Within r2SCAN+rVV10, one Ne atom on freestanding graphene bearing a divacancy whose 4 pore-rim carbon atoms have been exchanged for N is found to have a zero-point correction to the energy relative to the free gas (at the transition state for passing through) of 0.057 eV.